Task: estimate the LAK on r2SCAN geometries result for a Zn atom (bonded to 5 O; 2.57 Å from the defect) at interstitial H (charge -1; as a hydroxyl; nearest metals Zn at 2.4 Å, Zn at 2.6 Å, In at 2.8 Å, Zn at 3.2 Å and In at 3.3 Å) in low-density a-InGaZnO$_4$ (ρ = 5.53 g/cm³) (remark: such values missed their lab check; a learned potential made the glass; metals trap two of the electrons, and in HSE06 such forms are almost never as stable as charge +1).
Answer: ⁶⁷Zn quadrupolar coupling constant C_Q 17.0 MHz